We ran PBE+D3(BJ) on a sheet of BiSb5Te9 (space group Cm) (2 layers) and found that its cleavage energy E_cl is 0.46 J/m2.
We ran HSE06 hybrid DFT on MnAlO2Cl2 (space group Pmm2) and found that its total magnetic moment per atom is 0.67 μB per atom.
When the (11-20) surface of trigonal GeSi₂C₂Sn (space group P3m1) (5.2 Å film) is calculated with PBE+D3(BJ) (remark: doubtful: it includes the strain energy of another functional's geometry), the surface energy γ is 1.23 J/m2.
When the (001) surface of orthorhombic InCl (space group Cmcm) (13.4 Å film) is calculated with HSE06@PBE, the ionisation energy is 5.40 eV.
When orthorhombic In₂Al₂P₃Sb (space group Amm2) is calculated with GW (G0W0@PBE), the calculated energy gap is 1.22 eV.
We ran rev-vdW-DF2 on a neutral Se-on-S antisite (next to 3 Cr) in MoCrS2Se2 (space group P3m1) (24-atom cell, from the pure elements) and found that its formation energy is 0.40 eV.
We ran DFT (PBE) on the (11-20) surface of hexagonal ZrSiC₂ (space group P6₃mc) (5.0 Å film) and found that its average distance from each atom to its closest neighbor is 1.925 Å, its film thickness (nucleus to nucleus) is 3.557 Å and its closest atom–atom distance is 1.797 Å.
We ran DFT (PBEsol) on the (001) surface of Pd (11.6 Å film) and found that its mean density of states in a window of roughly ±0.2 eV centred on E_F is 2.099 states/eV per atom.